Computed values

[r2SCAN meta-GGA] InGaZnO₄ quenched into the amorphous state at 270 K ps⁻¹, In atom (neighbours O at 2.14, 2.16, 2.25 and 2.27 Å; nearest metal Ga at 3.06 Å; 2.02 Å from the defect) with the most spin in its sphere at an O vacancy holding one H (charge 0; as H on metal; the missing O was bonded to 2 In and 1 Ga; nearest metals In at 2.0 Å, Zn at 2.2 Å, Zn at 2.6 Å, Zn at 2.7 Å and Ga at 2.9 Å) (remark: a learned potential made the glass; it may ionize in a larger cell): spin-up minus spin-down s-electron count in the atomic PAW sphere = 0.186 electrons, p-projected spin density integrated over the atomic PAW sphere = 0.067 electrons, d contribution to the atomic spin moment inside the PAW sphere = 0.001 electrons